First-principles data

Ti(N(CH3)2)4 adsorbed on Si-terminated TiSi(210) (axes b < c < a) was studied in detailed balance with unit sticking on r2SCAN+rVV10//rev-vdW-DF2 (remark: the same calculation in rev-vdW-DF2 missed its lab check on binding energies; some starts fell apart, so it may be short-lived), where its log10 of the desorption rate constant in s⁻¹ at 200 °C equals 1.1, its log10 of the desorption rate constant in s⁻¹ at 300 °C equals 4.7 and its log10 of the desorption rate constant in s⁻¹ at 400 °C equals 7.2.
Within r2SCAN ΔSCF on r2SCAN+rVV10 geometries, an N atom (bonded to 2 C and Si) of intact adsorbed SiMe3(NMe2) on Ru(0001)-(2×2) with 0.25 ML of O in hcp sites (surface coverage 0.99 nm⁻²) (remark: its lab check passed, but had no case like this) is found to have a N 1s binding energy (referenced to the Fermi level, calibrated to one measured line) of 398.36 eV.